formula, symmetry, system, theory, remark, result
HfPtS4, P-3m1, "neutral S-on-Pt antisite, 24-atom cell, from the pure elements", PET-OMat-S+D3(BJ) (machine-learned potential), -, formation energy 2.40 eV
Mg₂Ge₂PAs₃, #5, -, r2SCAN meta-GGA, -, elastic Debye temperature 325.0 K
Ag₂HgSnS₃Te, #8, "(010)-oriented surface, 16.3 Å film", BEEF-vdW, doubtful: it includes the strain energy of another functional's geometry, surface energy 0.23 J/m²
cobalt aluminum germanide Co₅Al₄Ge, #123, "nickel on the cobalt site (site 2 of 3), 1 in 20", N12, -, density of states within about 0.4 eV of the Fermi level 0.541 states/eV per atom; spin polarisation near the Fermi level 9.66 %; net spin moment of the cell 5.584 μB; largest spin moment on one atom 0.564 μB
MoNi3, Pmmn, "(001) surface, 13.2 Å film", HSE06 hybrid DFT, -, theoretical band gap 0.00 eV
L12-ordered Fe₃Pt, -, "bismuth on the iron site, 1 in 24", HSE06 hybrid DFT, -, density of states within about 0.4 eV of the Fermi level 0.364 states/eV per atom; spin polarisation near the Fermi level -47.83 %; net spin moment of the cell 73.8 μB; largest spin moment on one atom 3.446 μB
Mg-Pt-Ag compound Mg₂Pt₉Ag, #123, "copper on the magnesium site, 1 in 4", GGA-PBEsol, -, substitution energy 1.93 eV
indium aluminum antimonide InAl₂Sb₃, #6, "neutral antimony-on-indium antisite (site 2 of 2), 48-atom cell, from the pure elements", PET-OMat-S (machine-learned potential), -, formation energy 1.21 eV
K4AgCl5, I4, "(110) surface, 13.5 Å film", r²SCAN+D3(BJ), doubtful: it includes the strain energy of another functional's geometry, surface energy 0.32 J/m²
SbP₅, #8, "neutral phosphorus vacancy (site 4 of 5), 60-atom cell, Sb-rich", DFT-LDA, doubtful: it includes the strain energy of another functional's geometry, formation energy 1.45 eV
silver hexafluorotantalate (AgTaF₆), #132, "chlorine on the fluorine site (site 1 of 2), 1 in 24", HSE06 hybrid DFT, -, theoretical widest gap near the Fermi level 4.753 eV; theoretical gap between filled and empty levels 4.753 eV
cesium bismuth fluoride CsBi₂F₇, #65, "(100)-oriented surface, 3.6 Å film", HISS, -, theoretical band gap 5.79 eV
Ag₂Sn₂SiGeSe₈, #5, -, HSE06 hybrid DFT, -, volume 29.9 Å³ per atom
Heusler ScPd2Al, Fm-3m, "(110) surface, 8.9 Å film", mBEEF, doubtful: it includes the strain energy of another functional's geometry, surface energy 1.30 J/m²
Ag-In-Sn compound Ag₅In₂Sn₂, #2, "(001)-oriented surface, 11.2 Å film", r2SCAN meta-GGA, doubtful: it includes the strain energy of another functional's geometry, surface energy 0.66 J/m²
Rb₃OI, #194, "(112̄0)-oriented surface, 15.4 Å film", HSEsol+SOC, -, theoretical smallest direct gap 1.704 eV